formula & theory & remark & density of states within about 0.2 eV of the Fermi energy [states/eV per atom] & spin polarization ratio near the Fermi energy [%] \\
\hline
rutile MoO$_{2}$ & DFT-PBE & doubtful & 0.306 & 67.95 \\